Computed values

HfTiFe3Sb2 (R3m, No. 160) / DFT-LDA (remark: doubtful: it includes the strain energy of another functional's geometry) / enthalpy of formation -0.5 eV/atom
WVSe4 (Cmm2, No. 35) / RPA@r2SCAN / enthalpy of formation -0.7 eV/atom
PdSi (F-43m, No. 216) / RPA@r2SCAN / enthalpy of formation 0.1 eV/atom [experimental value: PdSi (Pnma): formation enthalpy -0.28 eV/atom]
Mo2Ga3Si (Fdd2, No. 43) / SevenNet-0 (machine-learned potential) (remark: doubtful: it relaxed to a cell whose proportions differ from the given one's by over 8%) / enthalpy of formation -0.3 eV/atom
TaVO5 (Pmc21, No. 26) / WC (remark: doubtful: it includes the strain energy of another functional's geometry) / enthalpy of formation -2.5 eV/atom
In4GaAlSb6 (Cm, No. 8) / PBEsol+D3 (remark: doubtful: it includes the strain energy of another functional's geometry) / enthalpy of formation -0.1 eV/atom
Zr4Ni4LiAg (P4/mnc, No. 128) / SOGGA / enthalpy of formation -0.3 eV/atom
Al2SnTe (I-42d, No. 122) / WC / enthalpy of formation -0.1 eV/atom
Er2Zr2O7 (C2/m, No. 12) / GGA-PBEsol / enthalpy of formation -3.4 eV/atom
CdBe7S5Se3 (P3m1, No. 156) / r²SCAN / enthalpy of formation -1.0 eV/atom
Au4Cu (I4/mmm, No. 139) / MACE-MPA-0 (machine-learned potential) / enthalpy of formation 0.0 eV/atom
WTiSi2C4 (P3m1, No. 156), P3m1 ordering, 30% unlike pairs / DFT-LDA (remark: doubtful: it includes the strain energy of another functional's geometry) / enthalpy of formation 0.1 eV/atom
Ru2NiSnSi2 (P4/mmm) / HSE / enthalpy of formation -0.4 eV/atom
CaCo3CuB (P6/mmm) / GGA-PBEsol / enthalpy of formation -0.1 eV/atom
B2 MgLa (Pm-3m, No. 221) / GGA-PBEsol / enthalpy of formation -0.1 eV/atom [experimental value: formation enthalpy -4.3 kcal/mol, or -0.0932 eV/atom (298 K)]
Sr5CaLi4 (P4/mmm) / r²SCAN / enthalpy of formation 0.0 eV/atom
Ga3AlN3Sb (Pm, No. 6) / GGA-PBEsol / enthalpy of formation -0.4 eV/atom
Sn3Ge4S3Se4 (R3m, No. 160) / GGA-PBEsol / enthalpy of formation -0.3 eV/atom
Sr2Ni3 (P-3m1) / SevenNet-l3i5 (machine-learned potential) / enthalpy of formation -0.1 eV/atom
FeCo4Ga (C2/m, No. 12) / GGA-PBEsol / enthalpy of formation -0.1 eV/atom
W16AgAu (C2/m) / GGA-PBEsol / enthalpy of formation 0.2 eV/atom
Zr2TiS2Se4 (P3m1) / MACE-MPA-0 (machine-learned potential) (remark: doubtful: it includes the strain energy of another functional's geometry) / enthalpy of formation -1.3 eV/atom
CuNi2InSb (P3m1, No. 156) / r²SCAN / enthalpy of formation -0.1 eV/atom
Mg2RhAl (P63/mmc, No. 194) / RPA@r2SCAN / enthalpy of formation -0.5 eV/atom